With ωB97M-V//ωB97X-D3(BJ), we obtain for the encounter complex of PtCl2(CO) and CH3OH en route to the oxidative-addition product PtH(CH3O)Cl2(CO) in the gas phase (in the singlet electronic state) (remark: not checked against measurements) a H_rel (298 K, separated reactants as zero) of -152.0 kJ/mol.
Calculations on one impact of a neutral 25 eV Ar atom on clean monoclinic HfO2(-111) surface (target at 0 K, bombarded at normal incidence, line of incidence 0.80 Å from O (1.2 Å below the surface) and 1.59 Å from Hf (1.2 Å below), depth zero at the highest host atom, negative on the vacuum side) with r2SCAN molecular dynamics (remark: one trajectory, not a mean) yield a slab kinetic energy at 36.4 fs of 8.89 eV, a slab kinetic energy at 52.4 fs of 8.17 eV, a slab kinetic energy at 101 fs of 7.48 eV, a slab kinetic energy at 131 fs of 7.04 eV, a slab kinetic energy at 146 fs of 8.81 eV and a slab kinetic energy at 176 fs of 9.30 eV.
Calculations on a W_Zr center in triclinic ordered Hf0.5Zr0.5O2 (P-1, #2) (alloy with ordered site occupancies) with r2SCAN yield a Bader charge on W for defect charge state q = +2 of 3.15 e, a Bader charge on W for defect charge state q = +1 of 2.82 e, a Bader charge on W for defect charge state q = 0 of 2.46 e and a Bader charge on W for defect charge state q = -1 of 2.16 e.
Calculations on a surface O atom (bonded to Ge, and to Si of the adsorbate; level with the adsorbate-free surface's top heavy atom) beside the adsorbed product of the step O-H* + SiH3(NiPr2) → O-SiH3* + HNiPr2 on Ge(100)-(2×1), with one OH and one H on each dimer, and every OH on the same side of the row (coverage 0.78 per nm²) with r2SCAN ΔSCF on r2SCAN+rVV10 geometries (remark: its lab check passed, but had no case like this; the product may have lower forms) yield a binding energy Eb of the oxygen 1s level with respect to the vacuum level of the surface without adsorbates (calibrated to one measured line) of 535.57 eV.